DFT results

According to transition-state theory on r2SCAN+rVV10 (no better than guessing on published processes), the initial uptake of MoOF4 after the inhibitor bis(dimethylamino)dimethylsilane (100 Pa; a full layer wherever it stays) on bare TiN(100) against amorphous SiO2 terminated by 4.1 OH per nm² (partial pressure of the precursor: 10 Pa) (remark: this method missed its lab check on sticking probabilities; first steps on ideal surfaces, not a film's selectivity; one patch of a glass that a learned potential made; the slab has a lower form; this approach missed its lab check on selectivity) has a log₁₀(r(TiN(100))/r(SiO2)), T = 250 °C of 5.8.